DFT results

YHf2Fe9 [R-3m] | r2SCAN meta-GGA | average Bader volume of Y: 14.3 Å³ | average Bader volume of Hf: 14.7 Å³ | average Bader volume of Fe: 14.4 Å³
CaZrSb [I4/mmm] | r2SCAN+rVV10 | average Bader volume of Ca: 15.1 Å³ | average Bader volume of Zr: 21.6 Å³ | average Bader volume of Sb: 43.0 Å³
Y$_2$Mg$_3$Ru$_2$ [C2/m] | r2SCAN meta-GGA | average Bader volume of Y: 17.5 Å³ | average Bader volume of Mg: 11.0 Å³ | average Bader volume of Ru: 42.4 Å³
La$_{12}$Co$_6$Ni [Im$\bar{3}$] | r2SCAN meta-GGA | average Bader volume of La: 27.9 Å³ | average Bader volume of Co: 21.8 Å³ | average Bader volume of Ni: 36.0 Å³
Y3ZnC [Pnma] | r2SCAN meta-GGA | average Bader volume of Y: 17.9 Å³ | average Bader volume of Zn: 39.2 Å³ | average Bader volume of C: 20.6 Å³
NaBaScCl$_6$ [P$\bar{3}$1c] | r2SCAN+rVV10 | average Bader volume of Na: 8.8 Å³ | average Bader volume of Ba: 28.2 Å³ | average Bader volume of Sc: 9.6 Å³ | average Bader volume of Cl: 34.8 Å³
HfCuAu$_2$ [Pmmn] | r2SCAN meta-GGA | average Bader volume of Hf: 12.7 Å³ | average Bader volume of Cu: 13.0 Å³ | average Bader volume of Au: 20.7 Å³
Ca$_2$RuGa$_3$ [P6$_3$/mmc] | r2SCAN meta-GGA | average Bader volume of Ca: 13.8 Å³ | average Bader volume of Ru: 24.3 Å³ | average Bader volume of Ga: 21.0 Å³
Fr$_3$Hg$_2$Cl$_2$F$_5$ [I4/mmm] | r2SCAN+rVV10 | average Bader volume of Fr: 36.8 Å³ | average Bader volume of Hg: 18.1 Å³ | average Bader volume of Cl: 32.2 Å³ | average Bader volume of F: 14.7 Å³
Ba$_2$GeSe$_4$ [P2$_1$/m] | r2SCAN+rVV10 | average Bader volume of Ba: 27.8 Å³ | average Bader volume of Ge: 14.8 Å³ | average Bader volume of Se: 36.1 Å³
Sr$_3$Zn$_4$Ge$_4$ [Immm] | r2SCAN meta-GGA | average Bader volume of Sr: 19.5 Å³ | average Bader volume of Zn: 19.2 Å³ | average Bader volume of Ge: 27.6 Å³
ScGaAl [P6$_3$/mmc] | r2SCAN meta-GGA | average Bader volume of Sc: 12.1 Å³ | average Bader volume of Ga: 26.9 Å³ | average Bader volume of Al: 14.1 Å³
Ba$_2$InSnS$_5$ [Cmc2$_1$] | r2SCAN+rVV10 | average Bader volume of Ba: 26.1 Å³ | average Bader volume of In: 18.0 Å³ | average Bader volume of Sn: 19.0 Å³ | average Bader volume of S: 29.8 Å³
C6H12O14P2Zn [P-1] | r2SCAN+rVV10 | average Bader volume of Zn: 8.6 Å³ | average Bader volume of H: 2.8 Å³ | average Bader volume of C: 8.6 Å³ | average Bader volume of P: 2.9 Å³ | average Bader volume of O: 15.4 Å³
Cs$_2$KCeBr$_6$ [Fm$\bar{3}$m] | r2SCAN+U | average Bader volume of Cs: 47.0 Å³ | average Bader volume of K: 20.0 Å³ | average Bader volume of Ce: 20.5 Å³ | average Bader volume of Br: 47.6 Å³
RbNpVO$_6$ [C2] | r2SCAN+U | average Bader volume of Rb: 27.8 Å³ | average Bader volume of Np: 15.5 Å³ | average Bader volume of V: 7.5 Å³ | average Bader volume of O: 18.1 Å³